First-principles data

| compound | space group | theory | a-axis length [Å] | b-axis lattice constant [Å] | cell parameter along the c axis [Å] | mass density [g/cc] | avg. NN distance rNN [Å] | β angle of the conventional unit cell [deg] |
|---|---|---|---|---|---|---|---|---|
| LuScTa2Se8 | Cm | GGA-PBE | 19.30 | 5.021 | 6.853 | 6.077 | 2.526 | 93.28 |